Simulation summary

| crystal | space group | functional | result |
|---|---|---|---|
| VOF | P2$_{1}$2$_{1}$2$_{1}$, No. 19 | r2SCAN+U | incompressibility 179 GPa |
| SrLaYHfO$_{6}$ | P2$_{1}$, No. 4 | HSE06 | calculated direct gap E$_{g}$^dir 6.29 eV; bandgap calculated with spin–orbit coupling (SOC) 6.25 eV |
| Y$_{3}$RuO$_{7}$ | C222$_{1}$, No. 20 | r²SCAN | magnetic moment per atom 0.00 μB per atom |
| BiCu4O3 | P21/c | r2SCAN+rVV10 | formation energy -0.65 eV/atom |
| Heusler Co$_{2}$TiAl | Fm-3m, No. 225 | PBEsol | incompressibility 199 GPa |
| TiO(NO$_{3}$)$_{2}$ | P2$_{1}$/c, No. 14 | r2SCAN+rVV10 | atomic volume 13.1 Å³/atom |
| MnPd$_{2}$ | P4/mmm, No. 123 | r²SCAN | atomic volume 14.8 Å³/atom |
| PbGe2O6 | P-31m | r²SCAN | static dielectric constant κ 15.8 |
| Rb$_{2}$PbSn | C2/c, No. 15 | r2SCAN+rVV10 | atomic volume 43.4 Å³/atom |
| LaNbF$_{7}$ | P2$_{1}$/c, No. 14 | PET-MAD, harmonic, on a structure that the potential relaxed and DFT didn't | minimum optical mode frequency at Γ from a machine-learning force field (MLFF, imaginary modes negative) 48 cm⁻¹; highest zone-centre mode wavenumber from an ML force field neglecting LO/TO splitting 592 cm⁻¹; lowest vibrational wavenumber among modes that double the unit cell (machine-learned force field, negative when imaginary) 30 cm⁻¹; wavenumber of the largest imaginary mode from a machine-learned force field (written as negative, 0 if absent) 0 cm⁻¹; phonon ω$_{max}$ (MLIP) 592 cm⁻¹; average phonon frequency from a machine-learning interatomic potential 272 cm⁻¹ |
| Mg3ScAlN4 | P63mc | r²SCAN | ρ$_{calc}$ 3.26 g/cm^3; cohesive energy per atom 4.78 eV/atom |
| Mo2FeCoIrPt3 | P4mm | r²SCAN | formation energy -0.25 eV/atom |
| MnVO$_{3}$ | Cmcm, No. 63 | r2SCAN+U | modulus of elasticity in shear 27 GPa; E-modulus 75 GPa |
| Ag$_{2}$CuPO$_{4}$ | P2$_{1}$/c, No. 14 | r2SCAN+rVV10 | magnetic moment per atom 0.00 μB per atom |
| SrNbWTe$_{5}$ | Pm, No. 6 | r²SCAN | formation energy -0.68 eV/atom |
| NiSnO3 | Cmcm | r2SCAN+U | formation energy -1.59 eV/atom |